Simulation summary

gas-phase reaction MoCl5 + Si(NH2)4 → Mo(NH2)Cl4 + SiCl(NH2)3, second reactant: a molecular model of an amino group; surface modeled: silicon nitride
functional: ωB97M-V//ωB97X-D3(BJ)
remark: not checked against measurements
enthalpy of reaction at 298 K: -68.7 kJ/mol
ΔG of reaction at 100 °C and 1 bar: -74.1 kJ/mol
ΔG of reaction at 200 °C and 1 bar: -75.5 kJ/mol
ΔG of reaction at 300 °C and 1 bar: -77.0 kJ/mol
ΔG of reaction at 400 °C and 1 bar: -78.4 kJ/mol

a regular O atom near the interface of amorphous HfO2 on amorphous In3GaZn2O8, 6.4 Å into the amorphous In3GaZn2O8 from interface 1, total charge +1, reaction: O-H → H on another O, sought towards the channel's middle
functional: HISS
remark: one path at one site in one model; an end point may not be fully relaxed; may include a change elsewhere in the stack; not checked against measurements
forward barrier height: 0.45 eV
reverse reaction barrier: 0.03 eV
reaction energy, ΔE: 0.43 eV

hydroxylated monoclinic HfO2(-111), with 2.3 terminal OH and 2.3 bridging OH per nm², after adsorbing 6.1 HCl per nm², reaction HCl(g) → HCl(surface, split or whole), 1.31 nm² cell
functional: (RPA+rSE)@PBEsol//r2SCAN+rVV10
remark: not checked against measurements; rSE may overbind here
average ΔE of reaction over the coverage range from zero to the present coverage: -1.22 eV

orthorhombic Y$_3$WB$_7$ (Cmcm), DFT-r2SCAN optimised structure, a$_0$ < c$_0$ < b$_0$
functional: DFT-PBEsol
Fermi velocity averaged over the Fermi surface: 3.05 ×10⁵ m/s